DFT results

Ca$_{2}$AlGaN$_{2}$ (I$\bar{4}$m2) was studied in r2SCAN-L (remark: doubtful: it includes the strain energy of another functional's geometry), where its energy of formation equals -0.89 eV/atom.
TiMnIrSn (F$\bar{4}$3m) was studied in BLYP, where its energy of formation equals -0.24 eV/atom.
NbRe (Cmmm) was studied in RPA@r2SCAN, where its energy of formation equals -0.18 eV/atom.
LuAuOS (Cmme) was studied in BLYP (remark: doubtful: it includes the strain energy of another functional's geometry), where its energy of formation equals -1.84 eV/atom.
Sc$_{5}$As$_{4}$Te (Immm) was studied in PBEsol, where its energy of formation equals -1.38 eV/atom.
SnB$_{2}$VO$_{6}$ (R$\bar{3}$) was studied in PBEsol, where its energy of formation equals -2.15 eV/atom.
CrTiNbN$_{3}$ (P3m1) was studied in SevenNet-0 (machine-learned potential), where its energy of formation equals -1.01 eV/atom.
Zn$_{3}$SnPb$_{2}$As$_{3}$Sb$_{3}$ (Cm) was studied in r2SCAN, where its energy of formation equals -0.07 eV/atom.
Within rVV10, ZrSnS2Se2 (Cm) is found to have an energy of formation of -0.90 eV/atom.
Sn3Ti2Se7Te3 (P3m1) was studied in HSE06 (remark: doubtful: it includes the strain energy of another functional's geometry), where its energy of formation equals -0.59 eV/atom.
Within PBEsol, SrAl$_{2}$TiO$_{6}$ (R32) is found to have an energy of formation of -2.86 eV/atom.
Ta5VPtSb (Pmm2) was studied in SevenNet-l3i5 (machine-learned potential), where its energy of formation equals -0.23 eV/atom.
LiNbTe$_{2}$ (P6$_{3}$/mmc) was studied in PBEsol, where its energy of formation equals -0.70 eV/atom.
Na$_{2}$HCl (P4/mmm) was studied in RPA@r2SCAN, where its energy of formation equals -1.17 eV/atom.
MgPbZn4Te6 (P3m1) was studied in PBEsol, where its energy of formation equals -0.39 eV/atom.
SrCaSe$_{4}$ (P4/nbm) was studied in r2SCAN, where its energy of formation equals -1.52 eV/atom.